Calculated properties

With r2SCAN, we obtain for an In atom (bonded to 6 O; 3.52 Å from the defect) at interstitial H (charge +1; as a hydroxyl; nearest metals Ga at 2.5 Å, Ga at 2.5 Å, Ga at 3.3 Å, Zn at 3.4 Å and Ga at 3.5 Å) in amorphous In-Ga-Zn oxide (In:Ga:Zn = 1:3:2) (remark: such values missed their lab check, which had only other elements; a learned potential made the glass) an indium-115 quadrupolar coupling C_Q of 377 MHz and an EFG asymmetry parameter η of 0.33. With HISS, we obtain for Ni at the Al position in alpha-Al2O3 in #167 (net spin 0 μB at charge +1 and 1 μB at charge 0) (remark: such values missed their lab check) a reorganisation energy λ for q = +1, starting at the q = 0 equilibrium geometry of 1.25 eV, a Huang–Rhys factor in charge state +1, starting from the geometry of charge state 0 of 16, an effective harmonic phonon energy of the q = +1 potential energy curve in the +1/0 configuration coordinate diagram of 69 meV, a reorganisation energy λ for q = 0, starting at the q = +1 equilibrium geometry of 1.33 eV, a Huang–Rhys factor in charge state 0, starting from the geometry of charge state +1 of 17 and an effective harmonic phonon energy of the q = 0 potential energy curve in the +1/0 configuration coordinate diagram of 69 meV.